Calculated properties

A surface Ti atom (bonded to 2 N, and to 3 O of the adsorbate; 1.4 Å above the adsorbate-free surface's top heavy atom) beside reacted O3 (split into HO2 (with H from the slab, on Ti) and O (on Ti)) on NH/TiN(111) (1 ML, bulk-continuation N sites) (areal coverage of 1.08 per square nanometer) was studied in r²SCAN+rVV10 (remark: an idealized termination; other products may be lower), where its Ti-N bond length (min) equals 2.04 Å, its max. Ti-N bond distance equals 2.12 Å, its shortest Ti–O_ads bond distance equals 1.66 Å and its length of the longest titanium–oxygen bond to the adsorbed species equals 2.10 Å.